Computed values

ordered Ge₁.₅Si₁.₅C (space group Pmm2) (ε_[001] = -3.6%, uniaxial) was studied in SCAN, where its onset of strong absorption (10 per μm) equals 2.156 eV, its reflectance at 589 nm equals 35.08 %, its refractive index at 589 nm equals 3.853, its extinction coefficient at 589 nm equals 0.434, its refractive index at 193 nm equals 1.490 and its extinction coefficient at 193 nm equals 3.113.
InCuPtHf (space group F-43m) was studied in HSE06, where its computed band gap equals 0.00 eV.
Within PET-OMat-S (machine-learned potential), Cd3Zn8 (space group C2/m) (remark: without LO-TO splitting) is found to have a top optical phonon of 176 cm-1.
ordered BaMg₀.₇₅Zn₀.₂₅ (space group P4/mmm) was studied in LDA, where its volume equals 35.3 Å³/atom.
Within PET-MAD-S 1.6 (machine-learned potential), GaAg₂Cd₆ (space group P-3m1) is found to have an energy of formation of 0.04 eV/atom.
Within PBEsol, ScTiSnN (space group P-6m2) is found to have a volume of 15.2 Å³/atom.
TlBiF₆ (space group Fm-3m) (ε_[001] = +2.4%, uniaxial) was studied in HSE06, where its volume equals 21.9 Å³/atom.
Within r2SCAN, PbCu₂Hf₂SiAs₂ (space group P-4m2) is found to have a bulk modulus of 121 GPa.
Within PET-OMat-S (machine-learned potential), Cu₂ZnMnTe₄ (space group P-42m) (remark: not the ground state) is found to have an energy of formation of -0.19 eV/atom.
Within PBEsol, Ti5Ge2Si3 (space group P2/m) is found to have an energy of formation of -0.56 eV/atom.
ordered Ta₀.₇₅Nb₀.₂₅C (space group Fmm2) was studied in rMS-RPBEl, where its density of states within about 0.2 eV of the Fermi level equals 0.817 states/eV per atom.
Within HSE06, MgSnPbTe₃ (space group Imm2) is found to have a lattice constant a of 4.423 Å, a lattice constant b of 6.343 Å, a lattice constant c of 13.30 Å, a density of 6.525 g/cm³, a mean distance to the nearest neighbour of 3.047 Å and a shortest distance from Sn to its first shell of neighbours of 3.077 Å.
Within PBEsol, manganese aluminum boride MAB phase (ε_[001] = +1%, uniaxial) is found to have a longest distance from Mn to its first shell of neighbours of 2.161 Å and a mean transverse strain of -0.173 %.
Within PBEsol, VCs₃O₂S₂ (space group Imm2) is found to have an energy of formation of -1.68 eV/atom.
hexagonal Sb₂Te (uniaxially strained by +3% along [11-20], zero transverse strain) was studied in r2SCAN+D3(BJ), where its mean distance to the nearest neighbour equals 2.981 Å, its shortest distance from Te to its first shell of neighbours equals 3.000 Å and its longest distance from Te to its first shell of neighbours equals 3.194 Å.
In experiments on Fe (Fm-3m), the density is 7.65 g/cm³ (γ, fcc, high-temperature phase) and a = 3.647 Å (γ, fcc, phase stable above 912 C). fcc iron was studied in r2SCAN, where its density equals 7.645 g/cm³, its mean distance to the nearest neighbour equals 2.579 Å, its lattice constant a equals 3.647 Å and its mean distance from the Fe site to its 12 nearest neighbours equals 2.579 Å.